{"compound": "Al3Y4Sr4Ba4SiO17N2F", "space_group": "Cm", "system": "gap: HSE06, wavelength: 589, thickness: 500", "method": "r²SCAN with independent particles and HSE06's gap", "polarization anisotropy of the absorption onset [eV]": 0.48, "abs. coeff. (589 nm) [per μm]": 0.00, "maximum theoretical power conversion efficiency (PCE) of a solar absorber layer 500 nm thick [%]": 0.0, "IPA optical dielectric constant": 3.76, "V-number": 37.9}
{"compound": "Ac7Ca14P6NI28", "space_group": "P3", "system": "gap: HSE06, wavelength: 589, thickness: 500", "method": "r²SCAN with independent particles and HSE06's gap", "polarization anisotropy of the absorption onset [eV]": 0.01, "abs. coeff. (589 nm) [per μm]": 0.00, "maximum theoretical power conversion efficiency (PCE) of a solar absorber layer 500 nm thick [%]": 5.0, "IPA optical dielectric constant": 4.40, "V-number": 9.6}
{"compound": "BaMg6Al6Ti2O20", "space_group": "R-3", "system": "gap: HSE06, wavelength: 589, thickness: 500", "method": "r²SCAN+U with independent particles and HSE06's gap", "polarization anisotropy of the absorption onset [eV]": 0.08, "abs. coeff. (589 nm) [per μm]": 0.00, "maximum theoretical power conversion efficiency (PCE) of a solar absorber layer 500 nm thick [%]": 0.0, "IPA optical dielectric constant": 3.30, "V-number": 46.7}
{"compound": "CdPdSn2O6", "space_group": "Cmmm", "system": "gap: HSE06, wavelength: 589, thickness: 500", "method": "r²SCAN+rVV10 with independent particles and HSE06's gap", "polarization anisotropy of the absorption onset [eV]": 0.15, "abs. coeff. (589 nm) [per μm]": 0.00, "maximum theoretical power conversion efficiency (PCE) of a solar absorber layer 500 nm thick [%]": 1.9, "IPA optical dielectric constant": 4.53}
{"compound": "SnFe8Cs8Si15O48", "space_group": "P1", "system": "gap: HSE06, wavelength: 589, thickness: 500", "method": "r²SCAN+U with independent particles and HSE06's gap", "polarization anisotropy of the absorption onset [eV]": 0.02, "abs. coeff. (589 nm) [per μm]": 0.00, "maximum theoretical power conversion efficiency (PCE) of a solar absorber layer 500 nm thick [%]": 0.0, "IPA optical dielectric constant": 2.61, "V-number": 39.0}
{"compound": "Sn12Al23AgTe12", "space_group": "P1", "system": "gap: own, wavelength: 1550, thickness: 500", "method": "r²SCAN with independent particles and HSEsol's gap", "polarization anisotropy of the absorption onset [eV]": 0.08, "abs. coeff. (1550 nm) [per μm]": 0.78, "maximum theoretical power conversion efficiency (PCE) of a solar absorber layer 500 nm thick [%]": 18.7, "IPA optical dielectric constant": 11.94}
{"compound": "Li2Ba2Mg2Al2GeSiN8", "space_group": "P-4", "system": "gap: HSE06, wavelength: 589, thickness: 500", "method": "r²SCAN with independent particles and HSE06's gap", "polarization anisotropy of the absorption onset [eV]": 0.16, "abs. coeff. (589 nm) [per μm]": 0.00, "maximum theoretical power conversion efficiency (PCE) of a solar absorber layer 500 nm thick [%]": 0.3, "IPA optical dielectric constant": 4.66, "V-number": 24.6}